## low-density amorphous InGaZnO₄ (5.24 g/cm³), O atom (bonded to 3 In; 3.07 Å from the defect) at an O vacancy holding two H (charge 0; as two H on metals; the missing O was bonded to 2 Ga and 1 Zn; nearest metals Ga at 1.7 Å, Ga at 1.9 Å, Zn at 3.4 Å, In at 3.9 Å and Ga at 4.1 Å)
DFT (r2SCAN) results
remark: not checked against measurements; a learned potential made the glass; with the core hole its sign may differ
initial-state O 1s binding-energy shift (relative to its element's mean in the defect-free film): -0.14 eV
initial-state O 1s binding-energy shift (relative to the same atom without the defect): -0.19 eV